Computed values

Formula, Symmetry, Method, V/N [Å^3/atom]
monoclinic HfSnSe2Te2, "Cm, No. 8", rVV10, 30.0